a-InGaZnO (In:Ga:Zn = 2:3:1), O atom (bonded to 2 Ga and 1 Zn; 3.91 Å from the defect) at interstitial H (charge +1; as a hydroxyl; nearest metals Zn at 2.5 Å, Ga at 2.6 Å, In at 2.6 Å, In at 2.7 Å and In at 2.7 Å)
functional: r2SCAN
remark: such values missed their lab check; a learned potential made the glass
C_Q(¹⁷O): 5.25 MHz
EFG asymmetry parameter η: 0.50